r2SCAN meta-GGA run on Fe5Ge3RuTi3 (space group Imm2, no. 44) finished: elastic Debye temperature = 589.3 K
PET-MAD-S 1.6 (machine-learned potential) run on AgCu6 (space group R-3, no. 148) finished: formation energy = 0.06 eV/atom
DFT (PBEsol) run on V3B3C (space group Cmcm), (001) surface, 4.4 Å film finished: work function = 4.64 eV
GAM run on Ru3Sb2Ti2 (space group R3m, no. 160), Bi replacing Sb (Bi_{Sb}) (11-fold site), on 1 of 14 sublattice sites (remark: doubtful: it includes the strain energy of another functional's geometry) finished: substitution energy = 1.29 eV
DFT (PBEsol) run on As2Ga4InSb3 (space group R3m, no. 160), (11-20) facet, film 8.5 angstroms in thickness finished: theoretical smallest direct gap = 0.956 eV
DFT (PBEsol) run on InNi3 (space group P6_3/mmc, no. 194) finished: density of states within about 0.2 eV of the Fermi level = 1.108 states/eV per atom, spin polarisation near the Fermi level = -39.37 %, largest spin moment on one atom = 0.180 μB
r²SCAN+SOC run on InRh3 (space group Pmmn, no. 59), (100) facet, film 4.5 angstroms in thickness finished: work function = 4.71 eV
WC run on AlLaLi2O4 (space group I-42m, no. 121) finished: theoretical widest gap near the Fermi level = 4.658 eV, theoretical gap between filled and empty levels = 4.658 eV
DFT (PBEsol) run on HfZrSe4 (space group Pc) finished: volume = 22.3 Å³/atom
LAK run on BiF6In (space group R-3, no. 148) finished: theoretical widest gap near the Fermi level = 4.931 eV, theoretical gap between filled and empty levels = 4.931 eV
HSE06 hybrid DFT run on Ba3CaZn2N2Sb2 (space group Pm) finished: density = 5.203 g/cm³, mean distance to the nearest neighbour = 2.358 Å, lattice constant a = 7.295 Å, lattice constant b = 4.291 Å, lattice constant c = 9.200 Å, β of the conventional cell = 108.8 °
r2SCAN meta-GGA run on Y2PdGa (space group P4/mmm) finished: lattice constant a = 3.525 Å, lattice constant c = 7.131 Å
OFR2 run on Cu2Si2Y (space group I4/mmm, no. 139), (100) facet, film 7.9 angstroms in thickness finished: work function = 4.12 eV
SCAN+rVV10 run on nickel dichloride (NiCl2) (space group P2_1/c, no. 14) finished: theoretical band gap = 0.49 eV [observed: NiCl2 (R-3m): band gap = 4.7 eV]
WC run on Br2Cs (space group I4/mmm, no. 139), (110) facet, film 3.4 angstroms in thickness finished: surface energy = 0.12 J/m2
DFT (PBEsol) run on Al2GeLa2 (space group Cmcm, no. 63), neutral Ge interstitial (Ge_{i}), pure-element reservoirs, 30-atom supercell finished: formation energy = 1.24 eV